First-principles data

ordered Ge0.75Si0.25 (Cm), In-for-Ge substitution (In_{Ge}) (site 9 of 9), 1 in 27 / GGA-PBEsol (remark: doubtful) / energy of substitution 0.6 eV
sillimanite (Al2SiO5) (Pnma), Sn-for-Al substitution (Sn_{Al}) (4-fold site), 1 in 8 / GGA-PBEsol (remark: doubtful) / energy of substitution 6.2 eV
KNaSe (F-43m), As-for-Se substitution (As_{Se}), 1 in 8 / PET-OMat-S (machine-learned potential) / energy of substitution 2.8 eV
InGaAsSb (R3m), Be substituting for Ga, 1 in 7 / PET-MAD-S 1.6 (machine-learned potential) / energy of substitution 0.6 eV
TaRuCoAl (P4mm), Ni-for-Ru substitution (Ni_{Ru}), 1 in 8 / r2SCAN+rVV10 / energy of substitution 0.9 eV
TaW2MoN4 (P-3m1), Nb substituting for Ta, 1 in 4 / rVV10 (remark: doubtful: it includes the strain energy of another functional's geometry) / energy of substitution 0.0 eV
Ti2HfCN2 (I4/mmm), vanadium-for-Ti substitution, 1 in 10 / GGA-PBE / energy of substitution 1.5 eV
Zr2InC MAX phase, Ge-for-In substitution (Ge_{In}), 1 in 8 / GGA-PBEsol / energy of substitution -0.3 eV
TaNb2WRu2 (P4mm), Hf-for-Ta substitution (Hf_{Ta}), 1 in 4 / GGA-PBEsol / energy of substitution -0.4 eV
Zn2Al5 (C2/m), Hg substituting for Zn, 1 in 10 / r2SCAN+rVV10 (remark: doubtful: it includes the strain energy of another functional's geometry) / energy of substitution 0.5 eV
YSc2N3 (Pmmm), Ti-for-Y substitution (Ti_{Y}), 1 in 4 / SevenNet-0 (machine-learned potential) / energy of substitution -0.3 eV
GaAlO3, Zn-for-Ga substitution (Zn_{Ga}) in a sheet, 1 in 7 / AM05 (remark: doubtful: it includes the strain energy of another functional's geometry) / energy of substitution 1.7 eV